Simulation summary

GGA-PBE predicts that Dion–Jacobson RbSr2Nb3O10 has a calculated minimum vertical gap between the valence and conduction bands of 1.99 eV.